* Mg4Zr3N7 [R3, rhombohedral]: r2SCAN meta-GGA shear modulus 119 GPa, Young's modulus 294 GPa